Crystal  Symmetry  Method  Remark  Result
BaTiTeO6  P312, No. 149  a fit to the RPA's screening (on r2SCAN's bands)  -  inverse screening length μ 1.36 Å⁻¹
Ag3Cu3P2S8  P1  r2SCAN+rVV10  -  formation energy from the elements -0.31 eV per atom
Cd(VO)2(PO4)2  Fdd2, No. 43  Boltzmann equation in the hybrid HSE06  without scattering by spins  ratio of maximum to minimum directional lattice thermal conductivity at 300 K from the Boltzmann transport equation with HSE06 1.24; phonon thermal conductivity κ_ph in the direction where it is lowest, from the Boltzmann equation with HSE06 at 300 K 1.24 W/(m K); direction-averaged lattice thermal conductivity κ_lat at 300 K from the HSE06 phonon BTE 1.37 W/(m K); orientation-averaged phonon thermal conductivity at 300 K for a crystallite size of 50 nm, calculated with the HSE06 hybrid functional 1.3 W/(m K)
Sc2MnCo3  R-3m, No. 166  revTPSS  -  formation energy from the elements -0.29 eV per atom